DFT results

[r²SCAN+D4] K2Cd2F4BrCl in I4mm, tetragonal (remark: doubtful): hole mass (harmonic mean over directions) = 2.606 m_e
[LDA] KRb2TeF in P4/mmm: hole mass (harmonic mean over directions) = 0.547 m_e
[r2SCAN] GaAl6As5P2 in R3m, rhombohedral: hole mass (harmonic mean over directions) = 0.281 m_e
[TASK] BeHgZnSe3 in Imm2, orthorhombic: hole mass (harmonic mean over directions) = 0.325 m_e
[TASK] InAl3AsSb3 in P3m1, trigonal: hole mass (harmonic mean over directions) = 0.237 m_e
[MGGAC] CaMg2P2O8 in R-3, rhombohedral (remark: doubtful): hole mass (harmonic mean over directions) = 3.515 m_e
[r2SCAN] Ca4AlGa3O10 in Fmm2 (remark: doubtful): hole mass (harmonic mean over directions) = 1.440 m_e
[r2SCAN] RaBi2O6 in P-31m, trigonal: hole mass (harmonic mean over directions) = 1.838 m_e